[r2SCAN, for the best-conducting or the mean polarisation] orthorhombic Mo3O7F2 (Ama2, orthorhombic): energy of the lowest plasmon for the best-conducting or the mean polarisation = 1.96 eV
[r2SCAN, for the best-conducting or the mean polarisation] rhombohedral MgNbO3 (R3c, rhombohedral) (remark: above a zero of ε1 at 0.27 eV that is too damped to count): energy of the lowest plasmon for the best-conducting or the mean polarisation = 1.98 eV
[r2SCAN+rVV10, for the best-conducting or the mean polarisation] rock-salt TmS: energy of the lowest plasmon for the best-conducting or the mean polarisation = 3.25 eV
[r2SCAN, for the best-conducting or the mean polarisation] Li2CdAl (F-43m): energy of the lowest plasmon for the best-conducting or the mean polarisation = 1.97 eV